1. AlN(0001), with NH2 on three in four of the top Al atoms and NH3 on the rest, after replacing 1.0 NH2 per nm² by F, 1.00 nm² cell: HSE06//r2SCAN+rVV10 (remark: the polar slab has an unscreened field) vacuum potential energy step change from the unmodified surface, relative to the deep-slab potential 0.38 eV
2. hydroxylated α-Al2O3(0001), with 15.3 bridging OH per nm², after replacing 5.1 OH per nm² by F, 1.37 nm² cell: r2SCAN+rVV10 vacuum potential energy step change from the unmodified surface, relative to the deep-slab potential 1.15 eV
3. Si$_{0.5}$Ge$_{0.5}$(100)-(2×1) precovered with 1 ML H (one per dimer atom), after adsorptive uptake of 1.6 O/nm², 1.23 nm² surface cell: rev-vdW-DF2//r2SCAN+rVV10 (remark: a rebuilt layer, which a real surface needn't reach; one random arrangement of the alloy; r2SCAN+rVV10 missed its lab check on level shifts) vacuum potential energy step change from the unmodified surface, relative to the deep-slab potential 0.05 eV
4. initially bare monoclinic ZrO$_2$ ($\bar{1}$11) surface at a HBr coverage of 3.0 nm⁻², 1.33 nm² surface cell: r2SCAN+rVV10 (remark: a rebuilt layer, which a real surface needn't reach) vacuum potential energy step change from the unmodified surface, relative to the deep-slab potential 0.52 eV
5. partially F-substituted Si(100)-(2×1):Cl (one Cl per dimer atom, 6.8 Cl nm⁻² exchanged for F), 1.18 nm² surface cell: RPBE//r2SCAN+rVV10 (remark: r2SCAN+rVV10 missed its lab check on level shifts) vacuum potential energy step change from the unmodified surface, relative to the deep-slab potential 0.50 eV
6. otherwise clean, siloxane-terminated (0001) surface of α-quartz SiO$_2$ at an adsorbed HBr coverage of 1.4 nm⁻², 1.44 nm² surface cell: RPBE//r2SCAN+rVV10 (remark: a rebuilt layer, which a real surface needn't reach) vacuum potential energy step change from the unmodified surface, relative to the deep-slab potential -0.26 eV
7. initially bare a-HfO$_2$ after replacement of 10.0 O/nm² with F (2 F per O replaced), 1.20 nm² surface cell: RPBE//r2SCAN+rVV10 (remark: a rebuilt layer, which a real surface needn't reach; one patch of a glass that a learned potential made; the slab may be too thin) vacuum potential energy step change from the unmodified surface, relative to the deep-slab potential 1.77 eV
8. initially bare bixbyite Y$_2$O$_3$(111) surface at an adsorbed HF coverage of 3.1 nm⁻², 1.94 nm² surface cell: r2SCAN+rVV10 vacuum potential energy step change from the unmodified surface, relative to the deep-slab potential -0.76 eV
9. GaN(0001) having three Ga–OH and one Ga–H$_2$O per four top-layer Ga atoms, with 5.7 Ga–OH per nm² then converted to Ga–Cl, 1.05 nm² surface cell: rev-vdW-DF2//r2SCAN+rVV10 (remark: a rebuilt layer, which a real surface needn't reach; the polar slab has an unscreened field; the starting surface has a lower form) vacuum potential energy step change from the unmodified surface, relative to the deep-slab potential 0.81 eV
10. F adsorbed on clean InP(110), coverage 8.2 nm⁻², 1.47 nm² surface cell: RPBE//r2SCAN+rVV10 (remark: a rebuilt layer, which a real surface needn't reach; r2SCAN+rVV10 missed its lab check on level shifts) vacuum potential energy step change from the unmodified surface, relative to the deep-slab potential 1.06 eV
11. rearranged form of fluorinated β-Ga2O3(010), with terminal F and bridging F, after replacing 2.9 O per nm² by 2 F each, 1.37 nm² surface cell: RPBE//r2SCAN+rVV10 (remark: a rebuilt layer, which a real surface needn't reach) vacuum potential energy step change from the unmodified surface, relative to the deep-slab potential -0.05 eV
12. rearranged OH-bearing amorphous InGaZnO$_4$ surface at an adsorbed HF coverage of 6.9 nm⁻², 1.16 nm² surface cell: HSE06//r2SCAN+rVV10 (remark: a rebuilt layer, which a real surface needn't reach; one patch of a glass that a learned potential made) vacuum potential energy step change from the unmodified surface, relative to the deep-slab potential 0.48 eV